At the r2SCAN level, an O atom (bonded to 2 Ga and 1 Zn; 1.92 Å from the defect) at interstitial H (charge +1; as a hydroxyl; nearest metals Ga at 2.4 Å, In at 2.7 Å, Ga at 2.8 Å, Zn at 2.9 Å and Ga at 2.9 Å) in reduced-density amorphous InGaZnO4 (ρ = 5.53 g cm⁻³) (remark: not checked against measurements; a learned potential made the glass; without the cell's charged background, about 0.2 eV higher per unit of positive charge; with the core hole its sign may differ) shows an initial-state O 1s binding-energy shift (relative to its element's mean in the defect-free film) of 0.55 eV and an initial-state O 1s binding-energy shift (relative to the same atom without the defect) of 0.37 eV.